{"formula": "amorphous Ta2O5 with 4.7 OH/nm²", "case": "reaction HfCp2Cl2 → Hf(C5H5)2Cl* + Cl* (HfCp2Cl2 = dichlorobis(cyclopentadienyl)hafnium), surface cell area 1.27 nm²", "xc": "r2SCAN+rVV10", "remark": "one patch of a glass that a learned potential made; the slab has a lower form", "q_B(reacting Ta, TS) from Bader charge analysis [e]": 2.98, "q_B(reacting O, TS) from Bader charge analysis [e]": -1.27, "q_B(reacting Hf, TS) from Bader charge analysis [e]": 2.30, "q_B(reacting Cl, TS) from Bader charge analysis [e]": -0.63}